First-principles data

- Mn2Fe3Ni3 in P4mm, #99: r²SCAN lattice constant a 3.603 Å, lattice constant c 7.382 Å
- Hf4S4SeTe3 in P3m1, Y substituting for Hf (next to 3 S and 3 Se), 1 in 12: rVV10 density of states within about 0.4 eV of the Fermi level 0.246 states/eV per atom